Formula  Space group  Case  Functional  Remark  Result
ReTe2  P63/mmc  -  PET-OMat-S (machine-learned potential)  doubtful: it includes the strain energy of another functional's geometry  ΔEf 0.17 eV per atom
Na2AgI3  P-3m1  -  DFT (LDA)  -  calculated minimum direct band gap 2.181 eV
In2GaPAs2  Cm, No. 8  (001) in-plane biaxial strain of +2%, no out-of-plane cell relaxation  DFT-PBEsol  without LO-TO splitting  top zone-centre optical mode 319 cm⁻¹
In2Ga2SSe3  -  sheet  DFT-PBE  -  electron effective mass m* 0.21 m0